First-principles data

1. Nb₂WCN₂ [I4mm]: SevenNet-l3i5 (machine-learned potential) (remark: without LO-TO splitting) highest phonon wavenumber at q = 0 (without LO–TO splitting) 758 cm⁻¹
2. GaAlSe₃ [R32]: DFT-LDA volume 20.5 Å3/atom